a-Si2N2O (1.7 NH2 nm⁻², 3.4 OH nm⁻², 3.4 NH nm⁻²), etch step (*NH)2(*O)SiF + HF(g) → (*NH)2SiF2 + *OH (HF breaking the Si-O back bond), at the Si initially coordinated to one F (1.59 Å), one O (1.64 Å) and two N (1.69, 1.71 Å), cleavage of its 1.64 Å bond, 1.18 nm² surface cell; r²SCAN+rVV10 (remark: one patch of a glass that a learned potential made; one site of one small amorphous model; the surface is metastable, as it has a lower form); E_HOMO − E_vac of the slab before reaction -5.53 eV; pre-reaction lowest unoccupied energy level of the slab with respect to vacuum -1.09 eV; change in surface-normal dipole per cell at the TS vs. the pre-reaction surface (outward positive) -0.21 e Å; Hirshfeld charge on the reacting O atom at the transition state -0.18 e
hydroxylated m-ZrO2(-111) with 4.5 bridging OH groups per nm², reaction O-H* + MoO2Cl2 → O-MoO2Cl* + HCl (first ligand exchange), 1.33 nm² surface cell; transition-state theory on r²SCAN+rVV10 (remark: this method missed its lab check on barriers); log10 of the rate coefficient in s⁻¹ for crossing the barrier out of the adsorbed state at 100 °C 6.6; log10 of the rate coefficient in s⁻¹ for crossing the barrier out of the adsorbed state at 200 °C 7.9; log10 of the rate coefficient in s⁻¹ for crossing the barrier out of the adsorbed state at 300 °C 8.7; log10 of the rate coefficient in s⁻¹ for crossing the barrier out of the adsorbed state at 400 °C 9.3
gas-phase ion-pair formation e⁻ + tBuOH → (CH3)2COH⁺ + CH3⁻ + e⁻, parent molecule: tert-butanol; B2GP-PLYP-D3(BJ)//ωB97X-D3(BJ) (remark: not checked against measurements); 0 K thermochemical threshold energy 9.67 eV
nitrogen ingress at the (111) face of molybdenum, 1.9 N atoms/nm², from the lowest-energy site within 2.15 Å below the surface to the lowest-energy site at a depth of 2.15–4.3 Å; r²SCAN+rVV10 + harmonic transition-state theory on rescaled rev-vdW-DF2 geometries and vibrations; log10 k (k in s⁻¹) at 200 °C 0.5; log10 k (k in s⁻¹) at 300 °C 2.7; log10 k (k in s⁻¹) at 400 °C 4.2
trisilylamine adsorbed on bare α-Al2O3(0001), associative (non-dissociative) adsorption at 0.73 nm⁻²; rev-vdW-DF2//r²SCAN+rVV10 (remark: not checked against measurements; at best metastable, as a reacted form is lower in r2SCAN+rVV10); adsorbate binding energy E_b (more negative = stronger binding) -1.87 eV
a-In–Ga–Zn–O with cation ratio In:Ga:Zn = 3:1:1, In atom (bonded to 6 O; 3.37 Å from the defect) at an O vacancy (charge +2; the missing O was bonded to 1 In and 2 Ga; nearest metals Ga at 2.0 Å, In at 2.1 Å, Ga at 2.3 Å, Zn at 2.7 Å and In at 3.4 Å); r²SCAN (remark: such values missed their lab check, which had only other elements; a learned potential made the glass; the sign means little, as η is near 1); quadrupole coupling constant C_Q of ¹¹⁵In -144 MHz; EFG asymmetry parameter η 0.97
wurtzite Al0.67Sc0.33N with C and O substituting for 4.17% and 4.17% of the anions, respectively, no applied stress, one SQS realization with cell contents Al32Sc16C2N44O2; PBEsol (remark: not checked against measurements); lattice parameter a 3.283 Å; unit-cell parameter c 4.935 Å
third intermediate in the aqueous cleavage of the Si-Ge bond of Si(GeH3)2F-GeH3 (a cluster model of SiGe) by F⁻, 3 further explicit waters, etchant at 1 mol/L, associative path; at this point: with the bond broken and a new group on the center; B3LYP-D4/C-PCM; distance between the central Si and the leaving Ge 5.700 Å; Si-O bond length (entering group) 2.075 Å; entering group–reaction centre–leaving group bond angle 43 °
charge-compensated Y-doped tetragonal HfO2 (P42/nmc) with Y on 6.25% of cation sites and vacancies on 1.56% of O sites, in-plane lattice fixed to the polar phase's (001) plane at -3% biaxial strain, most stable orientation of this phase, one Hf30Y2O63 special quasirandom structure; LDA (remark: the same calculation in r2SCAN+rVV10 missed its lab check); mean static dielectric constant at fixed strain 33.7; out-of-plane static permittivity at constant strain, with the four-fold axis perpendicular to the film 20.6; lowest principal static dielectric constant at constant strain 20.5; intermediate principal static dielectric constant at constant strain 40.1; ε_max^S (static, largest principal value) 40.4
reaction RhF6(g) + 3/2 CH3OH(g) → Rh(s) + 3/2 CO(g) + 6 HF(g); ωB97M-V with measured sublimation enthalpies (remark: this method missed its lab check); reaction enthalpy at 298 K -8.99 eV
gaseous In(SiCl3)Cl2, name: dichloro(trichlorosilyl)indium; ωB97X-D3(BJ); net Hirshfeld charge on the In atom 0.51 e; Hirshfeld charge on the trichlorosilyl ligand 0.00 e; stockholder (Hirshfeld) charge on each Cl atom attached solely to the central In -0.26 e
P21/c monoclinic phase of ZrO2 with Ti dopants occupying 6.25% of cation sites, in-plane lattice fixed to the polar phase's (111) plane at 0% biaxial strain, most stable orientation of this phase, one Zr30Ti2O64 special quasirandom structure; HSE06 on r²SCAN+rVV10 geometries (remark: not checked against measurements; the monoclinic phase is strongly distorted); energy relative to the polar orthorhombic Pca2_1 film -2.6 meV per formula unit